Calculated properties

compound  space group  method  remark  energy of formation [eV/atom]
Mg₄SSeTe₂  Aem2, No. 39  PET-OMAD-S (machine-learned potential)  -  -1.06
Al₃Ga₂P₃Sb₂  R3m, No. 160  LDA  -  -0.32
Hf₂VCN₂  P3̄m1, No. 164  TPSS  doubtful: it includes the strain energy of another functional's geometry  -1.31
Fe4CoPt2Ni  R3m  MACE-MPA-0 (machine-learned potential)  -  -0.03